Simulation summary

| Crystal | Space group | Case | Method | Remark | Result | experimental value |
|---|---|---|---|---|---|---|
| ZrS2Br2 | - | antimony substituting for sulfur (Sb_S) (site 1 of 2) in a sheet, with 8.33% antimony | BEEF-vdW | doubtful | calculated widest gap near the Fermi level 0.450 eV | - |
| cadmium germanium phosphide chalcopyrite | - | hafnium substituting for cadmium (Hf_Cd), sublattice concentration 1/16 | r²SCAN+rVV10 | - | calculated widest gap near the Fermi level 0.709 eV; calculated gap between filled and empty levels 0.297 eV | undoped CdGeP2 (I-42d): band gap 1.8 eV |
| Pb3Hf2TiO9 | P3m1 | Sb substituting for Hf (site 1 of 2), 1 in 4 | LAK | - | calculated widest gap near the Fermi level 2.428 eV; calculated gap between filled and empty levels 0.602 eV | - |
| Ga2SrS2Se2 | Cccm | neutral sulfur-on-selenium antisite defect (S_Se), 42 atoms per supercell | HSE06 hybrid DFT | - | calculated widest gap near the Fermi level 3.291 eV; calculated gap between filled and empty levels 3.291 eV | - |